Calculated properties

Calculations on Pt2Cu3Ag3 (Fmmm) with BLYP (remark: doubtful: the cell and its end members may not have kept one structure) yield an enthalpy of mixing ΔH_mix from the Pm-3m end members PtCu3 and PtAg3 of 75.75 meV per atom.

With EAM (force field), we obtain for Pt2Cu5Ag (I4/mmm) (remark: doubtful: the cell and its end members may not have kept one structure) an enthalpy of mixing ΔH_mix from the Pm-3m end members PtCu3 and PtAg3 of 55.61 meV per atom.